Computed values

ScW2Al4 [I4/mmm]
functional: DFT (PBEsol)
resistivity ρ at 300 K: 20 uOhm cm

TaCu [Cmmm], at the lattice parameters of TaAl
functional: r2SCAN meta-GGA
resistivity ρ at 300 K: 24 uOhm cm

LuZr4 [I4/m], on the lattice of ScZr4
functional: r2SCAN meta-GGA
resistivity ρ at 300 K: 66 uOhm cm

BaCaSb [P4/nmm]
functional: DFT (PBEsol)
remark: doubtful
resistivity ρ at 300 K: 238 uOhm cm

Ca3ZnAl3In2 [P-62m]
functional: r2SCAN meta-GGA
resistivity ρ at 300 K: 29 uOhm cm

MgScAu2 [P63/mmc]
functional: DFT (PBEsol)
resistivity ρ at 300 K: 22 uOhm cm

La2Ag3Ga [Cm]
functional: DFT (PBEsol)
resistivity ρ at 300 K: 65 uOhm cm

Ca2Pd3Au [R-3m]
functional: DFT (PBEsol)
resistivity ρ at 300 K: 13 uOhm cm